Calculated properties

- C (Fd-3m), 90° Shockley partials, Burgers vector 1/6⟨112⟩, line along ⟨110⟩, glide plane (111), core structure: glide set, with the single-period reconstruction, dipole array with cores 12 Å apart: r2SCAN (remark: not checked against measurements) shortest C-C bond length at the dislocation core 1.47 angstrom, maximum C–C bond length at the dislocation core 1.67 angstrom